Calculated properties

crystal, symmetry, theory, result
V6Au2CN, No. 123, r2SCAN, Bader partial charge averaged over V sites 1.23 e; Bader partial charge averaged over Au sites -1.74 e; Bader partial charge averaged over C sites -2.05 e; Bader partial charge averaged over N sites -1.87 e
C32H16Cl2GeN8, No. 2, r2SCAN+rVV10, "N 2p PDOS per atom integrated over occupied states 3.5; nitrogen 2p band centre (filled states only, valence band top at zero) -5.04 eV; H 1s PDOS per atom integrated over occupied states 0.7; hydrogen 1s band centre (filled states only, valence band top at zero) -6.34 eV; Cl 3p PDOS per atom integrated over occupied states 5.5; chlorine 3p band centre (filled states only, valence band top at zero) -2.49 eV"
Y3Mg2Ag, P4/mmm, r2SCAN, ρ × λ (worst axis) 18.1 ×10⁻¹⁶ Ω m²; degree of spin polarization of the current -7 %
Sr2Pd3Al5, No. 72, r2SCAN, mean atomic volume 20.2 Å³ per atom
MgAg7Zn5, Imm2, r2SCAN, mean atoms-in-molecules (AIM) basin volume for Mg 7.7 Å³; mean atoms-in-molecules (AIM) basin volume for Ag 19.7 Å³; mean atoms-in-molecules (AIM) basin volume for Zn 14.0 Å³
Fr2LaF6, No. 189, r2SCAN, net magnetic moment μ 0.11 μB per atom
Cs2GeI2Br2, No. 139, HSE06, calculated smallest direct gap 1.31 eV; calculated SOC-corrected band gap 1.17 eV; calculated Eg^dir (with SOC) 1.17 eV
LaMgZnIn2, No. 119, r2SCAN, imaginary dielectric function ε2 (interband only) at 0.5 eV 50; imaginary dielectric function ε2 (interband only) at 0.75 eV 43; imaginary dielectric function ε2 (interband only) at 1 eV 37; imaginary dielectric function ε2 (interband only) at 1.25 eV 31; imaginary dielectric function ε2 (interband only) at 1.5 eV 25; imaginary dielectric function ε2 (interband only) at 2 eV 19
V4Pt2CN, No. 164, r2SCAN, incompressibility 249 GPa
Tl2In2SnI6, No. 12, r2SCAN+rVV10, energy above hull (E_hull) 53 meV atom⁻¹; cohesive energy Ec 2.57 eV atom⁻¹; D_calc 5.45 g cm⁻³; E_form (SOC) -0.508 eV atom⁻¹
Nb2PdPt3, No. 25, r2SCAN, density of states at the Fermi level with spin-orbit coupling 0.57 per eV per atom
La3ZrP5, No. 193, r2SCAN, La 5d PDOS per atom integrated over occupied states 2.0; La 4f PDOS per atom integrated over occupied states 0.2; occupied La 4f band center relative to the Fermi level -1.50 eV; Zr 4d PDOS per atom integrated over occupied states 2.9; P 3p PDOS per atom integrated over occupied states 3.7; occupied P 3p band center relative to the Fermi level -2.23 eV